{"formula": "stibnite (Sb2S3)", "case": "As interstitial", "xc": "G₀W₀@r2SCAN + r2SCAN+rVV10 relaxation energies", "remark": "a lower state may be missing; not converged with the cell's size; not checked against measurements", "transition level ε(+/3+) measured from the VBM [eV]": 0.87, "transition level ε(−/+) measured from the VBM [eV]": 1.14}
{"formula": "h-BN", "case": "substitutional Mg on the B site, net spin 2 μB at charge +1 and 1 μB at charge 0", "xc": "DD-r2SCAN", "remark": "it has rearranged away from the named sites", "transition level ε(0/+) measured from the VBM [eV]": 1.54, "transition level ε(0/+) measured down from the CBM [eV]": 5.20}
{"formula": "HfZrO4", "sg": "Pc", "case": "defect pair of substitutional Y on the Zr site and substitutional Y on the Zr site, an ordered alloy, in its lowest form at each charge", "xc": "DFT-r2SCAN", "remark": "the pair may not be bound; its two charges lie on unlike sites or axes; not checked against measurements", "transition level ε(2−/0) measured from the VBM [eV]": 0.20, "dε(0/-2)/dP, referenced to the VBM [meV/GPa]": -9, "d[E_C − ε(0/-2)]/dP [meV/GPa]": 22}
{"formula": "InAlP2", "sg": "P-4m2", "case": "Au interstitial", "xc": "DD-RSH-CAM", "remark": "a lower state may be missing; spin-orbit coupling matters here, and is left out; less sure for a partly filled d or f shell; a charge may not be stable; this method missed its lab check", "transition level ε(0/+) measured from the VBM [eV]": 1.72, "transition level ε(0/+) measured down from the CBM [eV]": 0.66, "transition level ε(−/0) measured from the VBM [eV]": 1.79, "transition level ε(−/0) measured down from the CBM [eV]": 0.58}
{"formula": "cubic Y2O3", "case": "Y vacancy, on the Y site with 6 O neighbours at a mean 2.28 Å, net spin 1 μB at charge 0 and 0 μB at charge -1", "xc": "DD-r2SCAN", "remark": "one charge is never the lowest (negative U)", "transition level ε(−/0) measured from the VBM [eV]": 2.71, "transition level ε(−/0) measured down from the CBM [eV]": 4.10}
{"formula": "Ga7AlAs8", "sg": "F-43m", "case": "Au on Ga's site, an ordered alloy, on the 4a site with 4 As neighbours at a mean 2.46 Å", "xc": "DFT-HSE06", "remark": "spin-orbit coupling matters here, and is left out; may be too deep; less sure for a partly filled d or f shell; a less sure level", "transition level ε(−/0) measured from the VBM [eV]": 0.46, "transition level ε(−/0) measured down from the CBM [eV]": 1.03}
{"formula": "diamond cubic Si", "case": "defect pair of a substitutional Sb atom and a substitutional S atom, in its lowest form at each charge", "xc": "DFT-r2SCAN", "transition level ε(0/+) measured from the VBM [eV]": 0.71, "dε(+1/0)/dP, referenced to the VBM [meV/GPa]": -7, "d[E_C − ε(+1/0)]/dP [meV/GPa]": -11}
{"formula": "Cl adatom on a freestanding 2H-WTe2 monolayer", "xc": "r2SCAN+rVV10 + spin-orbit coupling", "remark": "a carrier spreads over the cell; such values missed their lab check", "transition level ε(0/+) measured from the VBM [eV]": -0.32, "transition level ε(0/+) measured down from the CBM [eV]": 1.18, "CTL (+1/0) w.r.t. vacuum [eV]": -4.91, "transition level ε(−/0) measured from the VBM [eV]": 0.31, "transition level ε(−/0) measured down from the CBM [eV]": 0.55, "CTL (0/-1) w.r.t. vacuum [eV]": -4.28}
{"formula": "3C-SiC", "case": "substitutional F on the C site, net spin 0 μB at charge +3 and 1 μB at charge +2", "xc": "DD-r2SCAN", "transition level ε(2+/3+) measured from the VBM [eV]": 1.29, "transition level ε(2+/3+) measured down from the CBM [eV]": 1.31}
{"formula": "alpha-Al2O3", "sg": "R-3c", "case": "Hf on Al's site next to Zr on Al's site, in its lowest form at each charge", "xc": "DFT-HSE06", "remark": "not checked against measurements", "transition level ε(0/+) measured from the VBM [eV]": 5.86, "dε(+1/0)/dP, referenced to the VBM [meV/GPa]": 5, "d[E_C − ε(+1/0)]/dP [meV/GPa]": 46}
{"formula": "m-HfO2", "case": "C interstitial", "xc": "DFT-HSE06", "remark": "a lower state may be missing; the host's gap may be too narrow; this method missed its lab check", "transition level ε(2−/+) measured from the VBM [eV]": 3.67, "transition level ε(2−/+) measured down from the CBM [eV]": 2.05}
{"formula": "intralayer interstitial Ni in free-standing monolayer MoSe2 (2H phase)", "xc": "DFT-HSE06", "remark": "the same atoms are lower as another defect; a charge is only barely stable; such values missed their lab check", "transition level ε(−/0) measured from the VBM [eV]": 1.85, "transition level ε(−/0) measured down from the CBM [eV]": 0.13, "CTL (0/-1) w.r.t. vacuum [eV]": -3.87}
{"formula": "hexagonal La2O3", "sg": "P-3m1", "case": "Rh on La's site", "xc": "DFT-HSE06", "remark": "less sure for a partly filled d or f shell; r2SCAN misplaces the host's 4f levels; the host's gap may be too narrow", "transition level ε(2+/4+) measured from the VBM [eV]": 0.91, "transition level ε(2+/4+) measured down from the CBM [eV]": 4.32}
{"formula": "zincblende CdS", "sg": "F-43m", "case": "substitutional Rh on the Cd site", "xc": "DFT-HSE06", "remark": "less sure for a partly filled d or f shell; a charge may not be stable", "transition level ε(+/2+) measured from the VBM [eV]": 0.10, "transition level ε(+/2+) measured down from the CBM [eV]": 2.00}
{"formula": "sphalerite (ZnS)", "case": "P interstitial", "xc": "G₀W₀@r2SCAN + r2SCAN relaxation energies", "remark": "a lower state may be missing; the host's gap may be too narrow; not converged with the cell's size; not checked against measurements", "transition level ε(0/+) measured from the VBM [eV]": 1.75, "transition level ε(−/0) measured from the VBM [eV]": 2.37}
{"formula": "diamond (C)", "case": "defect pair of a H interstitial and interstitial C, net spin 0 μB at charge +1 and 1 μB at charge 0", "xc": "DD-r2SCAN", "transition level ε(0/+) measured from the VBM [eV]": 1.10, "transition level ε(0/+) measured down from the CBM [eV]": 4.49}